Rh3Ni (space group Pm-3m) | DFT (r2SCAN) | N(E) within ~0.4 eV of EF 0.995 states/eV per atom | spin polarization P close to the Fermi level -25.02 % | max. atomic spin moment ms 0.978 Bohr magnetons
Ag1 Au1 Br2 Cu1 I2 (space group P-4, tetragonal), SL with (m, n) = (2, 2) | DFT (PBEsol) | V/N 29.1 Å³/atom
Fe3Ni3C2 (space group P312), 2 + 2 superlattice | DFT (PBEsol) | net spin moment 0.69 Bohr magnetons per atom
HfTiW4N2 (space group P21/m), 2 + 2 superlattice | MACE-MPA-0 (machine-learned potential) | K0 278 GPa
Nb2Fe3Pt3 (space group Pmmm) | DFT (PBEsol) | V/N 13.7 Å³/atom
Br4 Li2 Mn1 (space group Cmmm, orthorhombic) | WC | max. atomic spin moment ms 4.295 Bohr magnetons | magnetocrystalline anisotropy energy E_MCA (positive favors an easy axis) -0.008 meV/atom | MAE density (easy axis if positive) -0.057 MJ/m³ | orbital moment m_orb of the most strongly magnetic element 0.015 Bohr magnetons
Cu3 Ti2 (space group I4/mmm, tetragonal) | DFT (PBEsol) | computed band gap Eg 0.00 eV
D03-ordered Fe3Al | DFT (r2SCAN) | computed band gap Eg 0.00 eV; vs lab value: band gap = 0 eV (metallic, no gap)
Re1 Te4 W1 (space group P-6m2, hexagonal), SL with (m, n) = (1, 1) | TASK | N(E) within ~0.4 eV of EF 0.233 states/eV per atom | spin polarization P close to the Fermi level 73.77 % | max. atomic spin moment ms 1.187 Bohr magnetons
Ca1 Se3 Sn2 (space group P-3m1, trigonal) | hybrid DFT (HSE06) | electron band mass 0.18 m_e
Cu2 Ti1 (space group P6/mmm, hexagonal) | DFT (r2SCAN) | heat of formation -0.10 eV per atom
C3 Nb2 Ta2 (space group R3m, rhombohedral), SL with (m, n) = (4, 4) | PET-OMat-S (machine-learned potential) | VRH shear modulus G 138.5 GPa | aggregate Young's modulus Y (VRH) 352.8 GPa | polycrystalline Poisson's ratio ν (Hill average) 0.273 | speed of sound (longitudinal, polycrystalline) 6.341 km s⁻¹ | shear sound speed (polycrystalline) 3.542 km s⁻¹ | θD from elastic constants 505.3 K